First-principles data

* Zr at the Mo(110)/α-Al$_2$O$_3$(0001) coincidence interface with Al-terminated α-Al$_2$O$_3$, most energetically favourable site, 1 impurity atom per 0.77 nm², cell matching 11:4, misorientation 7.1°, strain on Al$_2$O$_3$ 2.4%/-3.9%: r2SCAN (remark: an idealized interface, with no sites tried inside the Al2O3) nearest O neighbor distance of the Zr solute 1.97 angstrom, q$_{Bader}$ of the Zr solute 2.04 e, Voronoi volume V$_V$ of solute Zr 14.2 Å³